First-principles data

monoclinic Pt₃Pd₆Tl₂Cd intermetallic (space group #12) / GGA-PBEsol / formation energy: -0.2 eV/atom
monoclinic Ta₂AgPd₃ intermetallic (space group #6) / GGA-PBEsol / volume: 16 Å³/atom
trigonal ordered In₀.₅Ga₀.₅S₀.₂₅Te₀.₇₅ (space group #156), (0001) plane strained biaxially by -3% / LDA / energy relative to the unstrained cell: 15.29 meV/atom / mean in-plane stress, positive in tension: -2.930 GPa
In5As4Sb (space group I-4m2) / GGA-PBEsol / volume: 29 Å³/atom